## clean GaAs(001)-c(4×4)α surface, neutral Zn atom on Ga's site, 1.28 nm² cell
HSE06-D3(BJ)//r2SCAN+rVV10 results
remark: r2SCAN+rVV10 missed its lab check; may include the trapping of the dopant's carrier
segregation energy from layer 9 to the surface layer, negative if favorable: -0.57 eV
segregation energy from the ninth atomic layer to the third atomic layer (negative if favourable): -0.37 eV
segregation energy from the ninth atomic layer to the fifth atomic layer (negative if favourable): -0.04 eV
segregation energy from the ninth atomic layer to the seventh atomic layer (negative if favourable): -0.01 eV

## unpassivated, adsorbate-free Ge(001) surface, 2×1, neutral Sb atom on Ge's site, 1.28 nm² cell
HSE06-D3(BJ)//r2SCAN+rVV10 results
remark: r2SCAN+rVV10 missed its lab check
segregation energy from layer 9 to the surface layer, negative if favorable: -1.11 eV
layer-9-to-layer-2 segregation energy, negative values favour segregation: -0.59 eV
segregation energy from the ninth to the third atomic layer (between the dimer rows), negative if favourable: -0.41 eV
energy change on moving the atom from the ninth to the third layer, beneath a dimer row: -0.36 eV
segregation energy to the 4th atomic layer from the 9th, between the dimer rows (negative = energetically favored): -0.37 eV
segregation energy from the ninth to the fourth atomic layer (under a dimer row), negative if favourable: -0.33 eV

## clean strained Ge(001)-(2×1), ε∥ = −3.0%, neutral Si atom on Ge's site, 1.20 nm² cell
HSE06-D3(BJ)//r2SCAN+rVV10 results
remark: r2SCAN+rVV10 missed its lab check
segregation energy from layer 9 to the surface layer, negative if favorable: 0.28 eV
layer-9-to-layer-2 segregation energy, negative values favour segregation: 0.06 eV
segregation energy from the ninth to the third atomic layer (between the dimer rows), negative if favourable: 0.04 eV
energy change on moving the atom from the ninth to the third layer, beneath a dimer row: -0.02 eV
segregation energy to the 4th atomic layer from the 9th, between the dimer rows (negative = energetically favored): 0.04 eV
segregation energy from the ninth to the fourth atomic layer (under a dimer row), negative if favourable: -0.03 eV

## H-covered Si(001)-2×1, strained by +3.0% in its plane, neutral Al atom on Si's site, 2.51 nm² cell
RPBE//r2SCAN+rVV10 results
remark: r2SCAN+rVV10 missed its lab check
segregation energy from layer 9 to the surface layer, negative if favorable: 0.13 eV
layer-9-to-layer-2 segregation energy, negative values favour segregation: 0.04 eV
segregation energy from the ninth to the third atomic layer (between the dimer rows), negative if favourable: -0.22 eV
energy change on moving the atom from the ninth to the third layer, beneath a dimer row: 0.23 eV
segregation energy to the 4th atomic layer from the 9th, between the dimer rows (negative = energetically favored): -0.12 eV
segregation energy from the ninth to the fourth atomic layer (under a dimer row), negative if favourable: 0.17 eV

## H-terminated Ge(001)-(2×1), neutral B atom on Ge's site, 1.28 nm² cell
RPBE//r2SCAN+rVV10 results
remark: r2SCAN+rVV10 missed its lab check
segregation energy from layer 9 to the surface layer, negative if favorable: -0.23 eV
layer-9-to-layer-2 segregation energy, negative values favour segregation: 0.03 eV
segregation energy from the ninth to the third atomic layer (between the dimer rows), negative if favourable: 0.29 eV
energy change on moving the atom from the ninth to the third layer, beneath a dimer row: -0.06 eV
segregation energy to the 4th atomic layer from the 9th, between the dimer rows (negative = energetically favored): 0.21 eV
segregation energy from the ninth to the fourth atomic layer (under a dimer row), negative if favourable: -0.12 eV

## H-covered Si(001)-2×1, strained by −3.0% in its plane, neutral P atom on Si's site, 2.22 nm² cell
rev-vdW-DF2//r2SCAN+rVV10 results
remark: r2SCAN+rVV10 missed its lab check
segregation energy from layer 9 to the surface layer, negative if favorable: 0.30 eV
layer-9-to-layer-2 segregation energy, negative values favour segregation: -0.01 eV
segregation energy from the ninth to the third atomic layer (between the dimer rows), negative if favourable: 0.25 eV
energy change on moving the atom from the ninth to the third layer, beneath a dimer row: -0.10 eV
segregation energy to the 4th atomic layer from the 9th, between the dimer rows (negative = energetically favored): 0.15 eV
segregation energy from the ninth to the fourth atomic layer (under a dimer row), negative if favourable: -0.07 eV

## Cl-covered Si(001)-2×1, neutral In atom on Si's site, 2.36 nm² cell
r2SCAN+rVV10 results
remark: this method missed its lab check
segregation energy from layer 9 to the surface layer, negative if favorable: -0.53 eV
layer-9-to-layer-2 segregation energy, negative values favour segregation: -0.17 eV
segregation energy from the ninth to the third atomic layer (between the dimer rows), negative if favourable: -0.33 eV
energy change on moving the atom from the ninth to the third layer, beneath a dimer row: 0.05 eV
segregation energy to the 4th atomic layer from the 9th, between the dimer rows (negative = energetically favored): -0.25 eV
segregation energy from the ninth to the fourth atomic layer (under a dimer row), negative if favourable: 0.15 eV